Computed values

Crystal	Symmetry	Case	Method	net Bader charge of one oxygen atom located 2.8 Å from the centre of the defect [e]	net Bader charge of one oxygen atom located 3.0 Å from the centre of the defect [e]	net Bader charge of one oxygen atom located 3.2 Å from the centre of the defect [e]
α-Al<sub>2</sub>O<sub>3</sub>	R-3c, No. 167	point defect O<sub>i</sub>, net charge 0 e	r2SCAN	-1.67	-1.67	-1.67